Computed values

We ran LDA on a free-standing 2D crystal of zirconium disulfide (lattice parameters set to SnS₂ values) and found that its lowest optical phonon frequency at Γ (imaginary shown as negative) is 160.2 cm^-1.
When C6H8I4Hg2N2 [P-1] is calculated with PET-MAD-S 1.6+D3(BJ) (machine-learned potential), the lowest optical phonon frequency at Γ (imaginary shown as negative) is 19.91 cm^-1.
When NiAl2S4 [C2/m] is calculated with PET-OMat-S (machine-learned potential) (remark: not the ground state), the lowest optical phonon frequency at Γ (imaginary shown as negative) is 108.9 cm^-1.
When RuAgCo₂Al₄ [I4/mmm, No. 139] is calculated with HSE06, the lowest optical phonon frequency at Γ (imaginary shown as negative) is 118.8 cm^-1.
We ran EAM (force field) on NiCuAl [Imma, No. 74] and found that its lowest optical phonon frequency at Γ (imaginary shown as negative) is 34.81 cm^-1.
We ran PBEsol on Cd₃Zn₃SSe₅ [P3m1, No. 156] and found that its lowest optical phonon frequency at Γ (imaginary shown as negative) is 19.14 cm^-1.
We ran PBEsol on UAl3 [Pm-3m] (remark: not the ground state) and found that its lowest optical phonon frequency at Γ (imaginary shown as negative) is 185.9 cm^-1.
When Ni3CuO [Pm-3m] is calculated with r2SCAN, the lowest optical phonon frequency at Γ (imaginary shown as negative) is 149.8 cm^-1.
When ZrNbAg₁₂Sb₂ [I4/mmm, No. 139] is calculated with PET-OMat-S (machine-learned potential), the lowest optical phonon frequency at Γ (imaginary shown as negative) is 38.32 cm^-1.
When Hf2V3Os [R-3m] is calculated with MACE-MPA-0 (machine-learned potential), the lowest optical phonon frequency at Γ (imaginary shown as negative) is 81.91 cm^-1.
When Pb2NiF6 [P-3m1] is calculated with PET-OMat-S (machine-learned potential), the lowest optical phonon frequency at Γ (imaginary shown as negative) is -127.9 cm^-1.
We ran r2SCAN+D3(BJ) on C₁₀H₁₀Br₂N₂ [P1̄, No. 2] (4 GPa) (remark: doubtful: the cell isn't fully relaxed) and found that its lowest optical phonon frequency at Γ (imaginary shown as negative) is -41.31 cm^-1.